Computed values

| compound | symmetry | method | result | lab value |
|---|---|---|---|---|
| LaSnBi intermetallic | Cmcm, #63 | DFT-r2SCAN | density 8.17 g/cm³; formation energy ΔE_cp relative to the most competing phases 38 meV per atom; atomisation energy per atom 3.99 eV atom⁻¹; DOS at the Fermi level 0.34 per eV per atom | - |
| Nd3CoGe2 | Pnma | DFT-r2SCAN | density 7.15 g/cm³; formation energy ΔE_cp relative to the most competing phases 51 meV per atom; DOS at the Fermi level 0.46 per eV per atom | - |
| Sb2SiTe4 | R-3m, #166 | r2SCAN+D4 | density 6.09 g/cm³; formation energy ΔE_cp relative to the most competing phases 117 meV per atom | - |
| ordered Cd0.5Zn0.5Te | I-42d, #122 | DFT-r2SCAN | density 5.67 g/cm³; formation energy ΔE_cp relative to the most competing phases 5 meV per atom; atomisation energy per atom 2.33 eV atom⁻¹ | - |
| AgSbTe | Pnma, #62 | r2SCAN+rVV10 | density 6.07 g/cm³; formation energy ΔE_cp relative to the most competing phases 64 meV per atom; atomisation energy per atom 2.84 eV atom⁻¹ | - |
| Na2SrO2 (sodium strontium oxide) | P-3m1, #164 | DFT-r2SCAN | density 3.64 g/cm³; formation energy ΔE_cp relative to the most competing phases 17 meV per atom | - |
| BaO8Si2U | Cmcm, #63 | DFT-r2SCAN | density 5.19 g/cm³; formation energy ΔE_cp relative to the most competing phases 6 meV per atom; atomisation energy per atom 6.52 eV atom⁻¹ | - |
| kotoite-type B2Cd3O6 | - | DFT-r2SCAN | density 5.83 g/cm³; formation energy ΔE_cp relative to the most competing phases -11 meV per atom; atomisation energy per atom 4.89 eV atom⁻¹ | - |
| Ni6O7 (nickel oxide) | P-1, #2 | DFT-r2SCAN | density 6.32 g/cm³; formation energy ΔE_cp relative to the most competing phases 49 meV per atom; atomisation energy per atom 4.78 eV atom⁻¹ | - |
| NaMgRhH6 | F-43m | DFT-r2SCAN | density 3.31 g/cm³; formation energy ΔE_cp relative to the most competing phases -19 meV per atom; atomisation energy per atom 2.85 eV atom⁻¹ | - |
| BaNiH3 | P63/mmc | DFT-r2SCAN | density 5.26 g/cm³; formation energy ΔE_cp relative to the most competing phases 46 meV per atom; atomisation energy per atom 3.16 eV atom⁻¹; DOS at the Fermi level 0.30 per eV per atom | - |
| 211 MAX phase AlCNb2 | - | DFT-r2SCAN | density 6.41 g/cm³; atomisation energy per atom 6.61 eV atom⁻¹; DOS at the Fermi level 0.39 per eV per atom | density 6.34 g/cm³ (polycrystal) |
| TaTc | Pm-3m | DFT-r2SCAN | density 14.52 g/cm³; formation energy ΔE_cp relative to the most competing phases -181 meV per atom; atomisation energy per atom 7.69 eV atom⁻¹; DOS at the Fermi level 0.21 per eV per atom | - |
| Sm2Co2Ga | Immm | DFT-r2SCAN | density 8.25 g/cm³; formation energy ΔE_cp relative to the most competing phases 65 meV per atom; DOS at the Fermi level 0.48 per eV per atom | - |
| Ti5NbFe4 intermetallic | P4/mmm, #123 | DFT-r2SCAN | density 6.75 g/cm³; formation energy ΔE_cp relative to the most competing phases 22 meV per atom; atomisation energy per atom 5.01 eV atom⁻¹; DOS at the Fermi level 0.35 per eV per atom | - |
| Mn4FeAl5 | P4/mmm | DFT-r2SCAN | density 4.99 g/cm³; formation energy ΔE_cp relative to the most competing phases 12 meV per atom; atomisation energy per atom 3.86 eV atom⁻¹; DOS at the Fermi level 0.46 per eV per atom | - |
| Fe7Ni5 intermetallic | Cmmm, #65 | DFT-r2SCAN | density 8.29 g/cm³; formation energy ΔE_cp relative to the most competing phases 55 meV per atom; atomisation energy per atom 4.70 eV atom⁻¹; DOS at the Fermi level 0.69 per eV per atom | - |
| AlO6TeY | P-31c, #163 | DFT-r2SCAN | density 5.28 g/cm³; formation energy ΔE_cp relative to the most competing phases -11 meV per atom; atomisation energy per atom 5.60 eV atom⁻¹ | - |
| 2H-YCuO2 | P63/mmc | r2SCAN+U+rVV10 | density 5.03 g/cm³; formation energy ΔE_cp relative to the most competing phases 25 meV per atom | - |
| ordered Mg0.8Hg0.2S | R3m, #160 | DFT-r2SCAN | density 3.26 g/cm³; formation energy ΔE_cp relative to the most competing phases 38 meV per atom; atomisation energy per atom 3.56 eV atom⁻¹ | - |
| MnFeSn4 intermetallic | I422, #97 | DFT-r2SCAN | density 8.10 g/cm³; formation energy ΔE_cp relative to the most competing phases 88 meV per atom; atomisation energy per atom 3.42 eV atom⁻¹; DOS at the Fermi level 0.46 per eV per atom | - |
| BaPd5Si2 (barium palladium silicide) | Immm, #71 | DFT-r2SCAN | density 8.35 g/cm³; formation energy ΔE_cp relative to the most competing phases 4 meV per atom; atomisation energy per atom 4.69 eV atom⁻¹; DOS at the Fermi level 0.42 per eV per atom | - |
| La4Ge3 (lanthanum germanide) | I-43d, #220 | r2SCAN+rVV10 | density 6.28 g/cm³; formation energy ΔE_cp relative to the most competing phases -47 meV per atom; atomisation energy per atom 5.13 eV atom⁻¹; DOS at the Fermi level 0.03 per eV per atom | - |
| KPaAs2 (potassium protactinium arsenide) | R-3m, #166 | DFT-r2SCAN | density 5.82 g/cm³; formation energy ΔE_cp relative to the most competing phases -108 meV per atom; atomisation energy per atom 4.27 eV atom⁻¹ | - |
| CF4 | C2/c, #15 | r2SCAN+rVV10 | density 2.47 g/cm³; formation energy ΔE_cp relative to the most competing phases -1143 meV per atom; atomisation energy per atom 4.25 eV atom⁻¹ | - |
| MoSSe | P-3m1, #164 | r2SCAN+rVV10 | density 5.87 g/cm³; formation energy ΔE_cp relative to the most competing phases 16 meV per atom; atomisation energy per atom 4.78 eV atom⁻¹ | - |
| AgAl4 intermetallic | R-3m, #166 | DFT-r2SCAN | density 4.43 g/cm³; formation energy ΔE_cp relative to the most competing phases 10 meV per atom; atomisation energy per atom 3.45 eV atom⁻¹; DOS at the Fermi level 0.30 per eV per atom | - |
| rhombohedral FeLaO3 | - | r2SCAN+U | density 6.63 g/cm³; formation energy ΔE_cp relative to the most competing phases 6 meV per atom | FeLaO3 (perovskite, Pnma): density 6.631 g/cm³ (from unit-cell volume) |
| As2S2Te | C2/m, #12 | rev-vdW-DF2 | density 4.71 g/cm³; formation energy ΔE_cp relative to the most competing phases 18 meV per atom | - |
| Tl3AlF6 (thallium aluminum fluoride) | R-3, #148 | DFT-r2SCAN | density 7.28 g/cm³; formation energy ΔE_cp relative to the most competing phases -17 meV per atom; atomisation energy per atom 4.24 eV atom⁻¹ | - |
| Th3SiBi2 | Fddd | DFT-r2SCAN | density 9.90 g/cm³; formation energy ΔE_cp relative to the most competing phases -1 meV per atom; atomisation energy per atom 5.31 eV atom⁻¹; DOS at the Fermi level 0.59 per eV per atom | - |
| Sc3PtGe3 (scandium platinum germanide) | C2/m, #12 | DFT-r2SCAN | density 7.04 g/cm³; formation energy ΔE_cp relative to the most competing phases 20 meV per atom; atomisation energy per atom 5.18 eV atom⁻¹; DOS at the Fermi level 0.42 per eV per atom | - |